| Compound | Case | Method | Remark | Result |
|---|---|---|---|---|
| Ru(CH$_{3}$)_ads → Ru_ads + CH$_{3}$_ads on ruthenium (0001) | - | harmonic transition-state theory on optB88-vdW//rev-vdW-DF2 | the same calculation in rev-vdW-DF2 missed its lab check on barriers | lg(k$_{fwd}$/s⁻¹) at 200 °C 5.8; lg(k$_{fwd}$/s⁻¹) at 300 °C 6.9; lg(k$_{fwd}$/s⁻¹) at 400 °C 7.6; log10 of the backward rate constant in site⁻¹ s⁻¹ at 300 °C and unit coverages 8.1 |
| decomposition step of surface-bound cyclic C(CHCH)CCCHCHCH to cyclic C(CHC)CCCHCHCH plus adsorbed H on Mo(321) | - | harmonic transition-state theory on r2SCAN+rVV10//rev-vdW-DF2 | the same calculation in rev-vdW-DF2 missed its lab check on barriers | lg(k$_{fwd}$/s⁻¹) at 200 °C 9.3; lg(k$_{fwd}$/s⁻¹) at 300 °C 10.0; lg(k$_{fwd}$/s⁻¹) at 400 °C 10.6; log10 of the backward rate constant in site⁻¹ s⁻¹ at 300 °C and unit coverages 4.2 |
| RhCl(PF₃)₂* → RhCl(PF₃)* + PF₃* on CH₃/Rh(111) (CH₃ precoverage = 6.4 nm⁻²) | A = 1.57 nm² | harmonic transition-state theory on r2SCAN+rVV10//rev-vdW-DF2 | the same calculation in rev-vdW-DF2 missed its lab check on clean surfaces' barriers; the barrier may be too high, as the path starts above the reactants' lowest state; the slab's lower magnetic state isn't used; may be too fast, as any rise to the separated fragments isn't counted | lg(k$_{fwd}$/s⁻¹) at 200 °C 4.6; lg(k$_{fwd}$/s⁻¹) at 300 °C 6.0; lg(k$_{fwd}$/s⁻¹) at 400 °C 7.0; log10 of the unblocked reaction probability per gas-surface encounter at 300 °C (no blocking by the layer) 0.0 |